DFT results

crystal  symmetry  system  measured  functional  remark  result
InGa3AlSb5  R3m  -2% biaxial strain in the (0001) plane  -  HISS  -  calculated lowest direct bandgap 0.990 eV; strain energy Es 9.916 meV atom⁻¹; mean in-plane normal stress in the tension-positive convention -2.768 GPa
Cs2SeF2Cl4  I4/mmm  +2.25% uniaxial strain along [110]  -  DD-RSH-CAM  -  calculated lowest direct bandgap 5.250 eV
Ag2GaAlS4  I-4  -  -  revTPSS  -  calculated lowest direct bandgap 1.663 eV
tungsten ditelluride (WTe2)  R3m  (0001) in-plane biaxial strain of +1.5%  -  TASK  -  calculated lowest direct bandgap 1.059 eV
Ruddlesden-Popper barium orthostannate  -  -  -  PBEsol0  -  calculated lowest direct bandgap 5.744 eV
CAl4Cl6O  R3m  -  -  RS-DDH  -  calculated lowest direct bandgap 4.431 eV
Sc2HfO5  C2/c  using the Lu2HfO5 cell parameters  -  hybrid DFT (HSE06)  -  calculated lowest direct bandgap 5.753 eV
BiInO2S  P4mm  -  -  hybrid DFT (HSE06)  -  calculated lowest direct bandgap 3.327 eV
RaAuSF  P4/nmm  -  -  PBEsol+SOC  doubtful: the gap is so narrow that the bands may be crossed or inverted  calculated lowest direct bandgap 0.100 eV
Sr2HfS4  Pbam  -  -  MGGAC  -  calculated lowest direct bandgap 2.174 eV
Ga2Sb2Te5Se  Cm  on the lattice of Ga2Al2Te5Se  -  HSE06+D3(BJ)  -  calculated lowest direct bandgap 1.182 eV
Li2TlI3  P-4m2  at p = 4 GPa  -  hybrid DFT (HSE06)  -  calculated lowest direct bandgap 4.117 eV
Ga2AlPAs2  Cm  -  -  DFT-LDA  -  calculated lowest direct bandgap 1.280 eV
rutile magnesium fluoride  -  -  band gap 12.2 eV  DD-RSH-CAM  -  calculated lowest direct bandgap 14.30 eV
Lu2HfO5  Cmcm  -  -  DFT (r2SCAN)  -  calculated lowest direct bandgap 4.650 eV
GaAl3AsSb3  R3m  -  -  M06-HF  -  calculated lowest direct bandgap 4.755 eV